Simulation summary

crystal	space group	system	functional	result
Al3ZnEu	F222, no. 22	-	PBEsol	lattice constant a 5.937 Å; lattice constant b 5.958 Å; lattice constant c 11.15 Å; density 5.022 g/cm³; mean distance to the nearest neighbour 2.695 Å; mean distance from Zn to its 8 nearest neighbours 2.785 Å
In2GeSiO7	Cm, no. 8	Pb substitutional on In (Pb_{In}), 1 out of 6	r2SCAN	lattice constant a 6.751 Å; lattice constant b 8.776 Å; lattice constant c 4.820 Å; mean distance from the doped site to its 6 nearest neighbours 2.377 Å; change in volume per atom 1.835 %